Computed values

compound; symmetry; functional; remark; result
Bi2SnO6; P312; AFQMC on cohesion (with the RPA's size correction); -; "cohesive energy from auxiliary-field quantum Monte Carlo 4.08 eV atom⁻¹; fraction of the cohesive energy due to electron correlation 62 %"
Mg2TaO4; P1; r²SCAN; -; formation enthalpy -2.9 eV atom⁻¹
Sn2VO5; P2_1/c; r2SCAN+U+rVV10; -; "calculated density 5.96 g/cc; E_hull (compound itself excluded from the hull) 89 meV atom⁻¹"
Y3HfPt4PbBi3; P-42m; r²SCAN; -; "shear modulus μ 48 GPa; elastic modulus (E) 124 GPa"
Y2ZnGeO6; C2; r²SCAN; -; average volume per atom 12 Å3/atom
Sb2O; R-3m; HSE06 with spin-orbit coupling; -; theoretical bandgap 0.0 eV
AgCo2O4; P2/m; r2SCAN+U; -; formation enthalpy -0.9 eV atom⁻¹
NaNiVF7; Imma; r2SCAN+U; -; magnetic moment 0.1 Bohr magnetons per atom
Mg2VSe4F; Pm; r2SCAN+rVV10; the magnetic order is undecided; "μ_0M 0.13 T; magnitude of the spin polarisation P at the Fermi energy 57 %; energy by which FM order is favored over the best competing order -10 meV per magnetic atom"
TcAs4; P-1; HSE06; -; "theoretical smallest direct gap 1.08 eV; theoretical E_gap with SO coupling 0.95 eV; E_hull (compound itself excluded from the hull) 10 meV atom⁻¹"
Na14LaTcSi4O20; I-4; r²SCAN; -; "calculated density 3.16 g/cc; E_hull (compound itself excluded from the hull) 40 meV atom⁻¹; crystal binding energy relative to isolated atoms 4.84 eV atom⁻¹"
CaCl2 (110); P4_2/mnm; r²SCAN; -; surface energy 0.3 J m-2
ZrMoGa3; P-1; r²SCAN; -; formation enthalpy -0.4 eV atom⁻¹
AgGeSiTe4; P2/c; r2SCAN+rVV10; -; magnetic moment 0.0 Bohr magnetons per atom
Nb2O2BrF5; P-1; rev-vdW-DF2; -; "theoretical difference between the minimum direct gap and the fundamental band gap of the freestanding monolayer 0.06 eV; monolayer ionization potential 8.26 eV; vacuum level offset ΔE_vac between the two sides of an isolated layer 0.23 eV; theoretical band gap shift of the free-standing single layer relative to the bulk 0.35 eV; net magnetic moment per unit area of a freestanding monolayer 0 μB per nm²"
BaZn3O4; I-42m; r²SCAN; -; "calculated density 5.97 g/cc; E_hull (compound itself excluded from the hull) 122 meV atom⁻¹; crystal binding energy relative to isolated atoms 4.05 eV atom⁻¹"